formula; case; functional; remark; result
Ru(0001) clean surface; reaction RuO4 → RuO3* + O* (dissociative adsorption), 1.01 nm² cell; RPBE//r²SCAN+rVV10; not checked against measurements; reaction energy for the lowest-energy site found, from separated reactants to product -3.67 eV
CF3* → CF2* + F* on Co(0001); -; optB88-vdW//rev-vdW-DF2; not checked against measurements; surface reaction energy ΔE, each adsorbate in its own cell -0.66 eV